{"compound": "F-atom loss on electron ionization of gaseous NbF4(NCO) (products: NbF3(NCO)⁺ + F + 2 e⁻)", "method": "r2SCAN-D4//ωB97X-D3(BJ)", "remark": "not checked against measurements", "thermochemical threshold energy at 0 K [eV]": 12.94}
{"compound": "gas-phase dissociative ionization e⁻ + SnCl3(OPh) → SnCl3 + OPh⁺ + 2 e⁻", "method": "B2GP-PLYP-D3(BJ)//ωB97X-D3(BJ)", "remark": "not checked against measurements", "thermochemical threshold energy at 0 K [eV]": 10.95}
{"compound": "gas-phase dissociative ionization e⁻ + InH2(NMe3) → InH(NMe3)⁺ + H + 2 e⁻", "method": "PBE0-D3(BJ)//ωB97X-D3(BJ)", "remark": "not checked against measurements", "thermochemical threshold energy at 0 K [eV]": 8.24}
{"compound": "formation of the (CH3)2CHNHC(CH3)2⁺/H⁻ ion pair in electron collisions with free HNiPr2 molecules", "system": "parent molecule: diisopropylamine", "method": "r2SCAN-D4//ωB97X-D3(BJ)", "remark": "not checked against measurements", "thermochemical threshold energy at 0 K [eV]": 7.79}